Calculated properties

1. ScAlO₃ (scandium aluminum oxide) [R32, no. 155]: PBE (remark: doubtful) effective mass of electrons 1.91 m_0
2. ordered LaI₁.₅Br₁.₅ [P6̄, no. 174]: LDA effective mass of electrons 1.63 m_0
3. Sr₂CdP₂ (strontium cadmium phosphide) [Ibam, no. 72], keeping the Sr₂ZnP₂ lattice: PBE+D3 effective mass of electrons 0.49 m_0
4. ordered W₀.₅Mo₀.₅Se₂, isolated sheet, ε_biax = +3% in plane: r²SCAN effective mass of electrons 0.36 m_0
5. Pb2ZrHfO6 [Cm]: vdW-DF2 (remark: doubtful) effective mass of electrons 0.36 m_0
6. ZrSi₃O₈ [C2/m, no. 12]: PBE effective mass of electrons 0.99 m_0
7. Sc₃NO₃ [R3̄m, no. 166]: PBEsol+U effective mass of electrons 0.62 m_0
8. BaTiO₂S [P4/mmm, no. 123]: PBE effective mass of electrons 0.35 m_0
9. anatase HfO₂, -0.5% (001) biaxial strain: LDA effective mass of electrons 0.59 m_0
10. Ba₄InNbO₈ (barium indium niobium oxide) [C2/m, no. 12], under an applied pressure of 6 GPa: PBE (remark: doubtful) effective mass of electrons 2.26 m_0
11. alpha-GeS, -1.2% (100) biaxial strain: GLLB-SC effective mass of electrons 0.27 m_0
12. ordered In₀.₄Ga₀.₆P [R3m, no. 160]: AM05 effective mass of electrons 0.12 m_0